Simulation summary

Formula & Symmetry & Theory & Result \\
\hline
verneite (Na$_{2}$Ca$_{3}$Al$_{2}$F$_{14}$) & - & DFT-r2SCAN & bulk modulus 62 GPa \\
tetragonal ThPSe & P4/nmm, no. 129 & DFT-r2SCAN & permittivity at 633 nm (ε1) 5.9; permittivity at 633 nm (ε2) 3.3 \\
monoclinic SrAg$_{2}$ZnF$_{6}$ & P2$_{1}$/c, no. 14 & DFT-r2SCAN & mean Bader basin volume (Ag) 19.3 Å³; mean Bader basin volume (Sr) 16.4 Å³; mean Bader basin volume (Zn) 8.5 Å³; mean Bader basin volume (F) 13.7 Å³ \\
rhombohedral TlAg(CO$_{3}$)$_{2}$ & R-3, no. 148 & DFT-r2SCAN & volume 12.3 Å³ per atom \\
tetragonal Ra$_{4}$PbTe$_{5}$ & I4/mmm, no. 139 & r2SCAN+rVV10 & energy of formation -1.65 eV per atom \\
rhombohedral RbNaGa$_{2}$H$_{8}$ & R-3, no. 148 & DFT-r2SCAN & energy of formation -0.21 eV per atom \\
cubic YAgAuZn & F-43m, no. 216 & DFT-r2SCAN & interband ε2 (0.5 eV) 83; interband ε2 (0.75 eV) 54; interband ε2 (1 eV) 33; interband ε2 (1.25 eV) 20; interband ε2 (1.5 eV) 13; interband ε2 (2 eV) 7.3 \\
Mn3CrP6Te2O24 & P1 & r2SCAN+U shifted to the HSE06 gap & refractive index at 589 nm (at 35° from b) 1.76; refractive index at 589 nm (at 42° from a) 1.79; refractive index at 589 nm (at 56° from c) 1.87 \\